Simulation summary

compound, symmetry, case, expt., method, remark, result
tetragonal InGaAlAs3, "I4mm, no. 107", -, -, r2SCAN-L, -, density of states within about 0.2 eV of the Fermi energy 0.331 states/eV per atom
trigonal WSn2S4Se2, "P3m1, no. 156", in the WV2S4Se2 lattice, -, r2SCAN+D3(BJ), -, average nearest-neighbour interatomic distance 2.496 Å; mean Sn-site bond distance (CN = 6) 2.488 Å
tetragonal Zr4Pd5In, "P4/mmm, no. 123", uniaxially strained by +1% along [110], -, r²SCAN, -, density of states within about 0.2 eV of the Fermi energy 0.900 states/eV per atom; elastic strain energy 0.401 meV/atom; applied uniaxial stress (σ > 0 for tension) 0.575 GPa
cubic TiMn2, "Fd-3m, no. 227", uudd state, -, r²SCAN, -, density of states within about 0.2 eV of the Fermi energy 0.707 states/eV per atom; max. atomic spin moment ms 2.229 Bohr magnetons
orthorhombic NbPt2, "Immm, no. 71", -, -, r²SCAN, -, density of states within about 0.2 eV of the Fermi energy 0.523 states/eV per atom; mean Fermi velocity ⟨vF⟩ 6.428 10⁵ m/s
trigonal Li2AgF3, "P-3m1, no. 164", pressurized to 3 GPa, -, HSE, doubtful: two programs disagree under PBEsol, direction-averaged hole mass mh (harmonic mean) 2.614 m_0
trigonal Ti4Se7Te, "P3m1, no. 156", -, -, DFT-LDA, -, density of states within about 0.4 eV of the Fermi energy 0.427 states/eV per atom
tetragonal Ni9ZnP2, "P4/mmm, no. 123", -, -, r²SCAN, -, density 8.625 g/cm3; average nearest-neighbour interatomic distance 2.386 Å; lattice parameter a 3.480 Å; lattice parameter c 10.42 Å; mean P-site bond distance (CN = 12) 2.440 Å
orthorhombic PuSi, "Pnma, no. 62", -, -, r²SCAN, doubtful, G_VRH 54.85 GPa; polycrystalline Young's modulus (Hill) 133.4 GPa; ν (Hill average) 0.216; polycrystalline P-wave velocity 3.875 km/s; transverse sound velocity vt of the polycrystalline aggregate 2.333 km/s; Debye temperature (elastic) 272.4 K
monoclinic Ag3ReF7, "Cm, no. 8", -, -, SevenNet-0 (machine-learned potential), -, frequency of the lowest Γ-point optical mode (negative values denote imaginary frequencies) 35.22 cm-1
tetragonal Pd5Cu3, "P4/mmm, no. 123", +1.5% shear deformation between [100] and [001], -, HSE, -, calculated Eg 0.0 eV
rhombohedral La3O, "R-3c, no. 167", -, -, vdW-DF2, -, calculated Eg 0.0 eV
Pb2CdSnS4, Cmmm, -, -, AM05, doubtful: it includes the strain energy of another functional's geometry, formation enthalpy -0.4 eV atom⁻¹
Cd4LaZn, Pmma, -, -, PET-OMAD-S (machine-learned potential), -, mean atomic volume 22 Å³ per atom
tetragonal NdPd2Sn2, "I4/mmm, no. 139", uniaxially strained by -1% along [100], -, MACE-MPA-0 (machine-learned potential), -, mean atomic volume 23 Å³ per atom
Rb2Au6SnSi, R3m, -, -, r²SCAN, -, onset of the high-absorption region (α ≥ 10/μm) 0.863 eV; optical reflectivity at a wavelength of 589 nm 42.87 %; n(589 nm) 2.951; Im(ñ) at 589 nm 2.248; Im(ñ) at 193 nm 1.398
tetragonal CdHgZn2S4, "I-42m, no. 121", -, -, HSE, -, calculated Eg 2.0 eV
AuAlS2, P42/m, -, -, GGA-PBEsol, doubtful: it relaxed to a cell whose proportions differ from the given one's by over 8%, calculated smallest valence-to-conduction band gap at the same k-point 3.424 eV
rhombohedral AgZn5Ga4, "R-3m, no. 166", -, -, HSE12s, -, density of states within about 0.2 eV of the Fermi energy 0.235 states/eV per atom
WC-type RuB, -, pressurized to 3 GPa, "RuB (WC type, P-6m2) at ambient pressure: a = 2.852, c = 2.855 Å", r²SCAN, -, lattice parameter a 2.850 Å; lattice parameter c 2.840 Å; density 9.300 g/cm3; average nearest-neighbour interatomic distance 2.173 Å; shortest center-to-vertex distance in the B coordination polyhedron 2.173 Å; longest center-to-vertex distance in the B coordination polyhedron 2.173 Å
orthorhombic Ti6CuRhPt4, "Cmmm, no. 65", -, -, PET-OMAD-S (machine-learned potential), -, energy relative to the I4/mmm ordering 3.653 meV/atom
orthorhombic CoPtGeSi, "Pmc2_1, no. 26", -, -, mBEEF, doubtful: it includes the strain energy of another functional's geometry, formation enthalpy -0.5 eV atom⁻¹
rhombohedral Co3AgCu2Au2, "R3m, no. 160", -, -, SevenNet-0 (machine-learned potential), without LO-TO splitting, highest optical phonon frequency at Γ 212 cm-1
MgCdZn2O4, Pm, -, -, GGA-PBEsol, "doubtful: the k-mesh, or the interpolation on it, may be too coarse", static dielectric constant 10